Computed values

At the DFT-r2SCAN level, NiZrSe2 (P2/m) shows a real part of the dielectric function at 633 nm of 6.0 and an imaginary permittivity ε″ at 633 nm of 14.
At the DFT-r2SCAN level, Ca1 Ge2 Mg1 Rh2 (P4mm, no. 99) shows a real part of the dielectric function at 633 nm of 3.1 and an imaginary permittivity ε″ at 633 nm of 16.
According to r2SCAN+rVV10, Au2 Bi8 Rh1 (C2/m, no. 12) has a real part of the dielectric function at 633 nm of -5.9 and an imaginary permittivity ε″ at 633 nm of 27.
According to DFT-r2SCAN, LaAl6 (P4/nbm) has a real part of the dielectric function at 633 nm of -1.8 and an imaginary permittivity ε″ at 633 nm of 34.
According to DFT-r2SCAN, Ag2 Ba1 Sn2 (I4/mmm, no. 139) has a real part of the dielectric function at 633 nm of 3.1 and an imaginary permittivity ε″ at 633 nm of 13.
At the DFT-r2SCAN level, CeCr2Si2C (P4/mmm) shows a real part of the dielectric function at 633 nm of 4.1 and an imaginary permittivity ε″ at 633 nm of 17.
At the DFT-r2SCAN level, Rh5 Sn1 Zn4 (P4/mmm, no. 123) shows a real part of the dielectric function at 633 nm of -1.9 and an imaginary permittivity ε″ at 633 nm of 17.
According to DFT-r2SCAN, NiPt3Ge4 (Pm) has a real part of the dielectric function at 633 nm of 7.1 and an imaginary permittivity ε″ at 633 nm of 22.